Computed values

SevenNet-0 (machine-learned potential) gives Ir₄Nb₅Pd in P4/mmm, tetragonal a bulk modulus of 232 GPa.
LDA predicts that the Sc₄Y (110) surface in I4/m, tetragonal (10.4 Å thin film) has a density of states within about 0.2 eV of the Fermi level of 2.154 states/eV per atom.